First-principles data

An isolated sheet of SnSb2Te4 (space group #166) (1 layer) was studied in rev-vdW-DF2, where its ionization potential equals 5.1 eV. Within HSE06@PBE, the (11-20) surface of ordered Mg0.5Zn0.5O (space group #156) (9.9 Å film) is found to have an ionization potential of 7.3 eV. An isolated sheet of Bi2Sb2Se3TeS2 (space group #6) (1 layer) was studied in PBE+D3(BJ) (remark: doubtful), where its ionization potential equals 5.6 eV. The (11-20) surface of Ga2NP (space group #156) (3.6 Å film) was studied in PBEsol, where its ionization potential equals 5.4 eV. Within HSE06@PBE, the (100) surface of GaB2N3 (space group #44) (8.2 Å film) is found to have an ionization potential of 6.7 eV. Within LDA, the (11-20) surface of GeSi3C3Sn (space group #156) (6.7 Å film) is found to have an ionization potential of 4.8 eV. Within SCAN, the (001) surface of α-cristobalite silicon dioxide (5.3 Å film) is found to have an ionization potential of 8.4 eV. As measured, SiO2 (amorphous) has an ionisation energy of 9.4 eV. Within PBE, the (110) surface of BNbO4 (space group I41/amd) (4.4 Å film) is found to have an ionization potential of 7.8 eV.